HSE06 predicts that B4C in No. 5 has a computed E_gap of 3.89 eV. Measurements on B4C (R-3m) find a band gap of 2.09 eV (boron carbide, exact stoichiometry not stated; later revised value).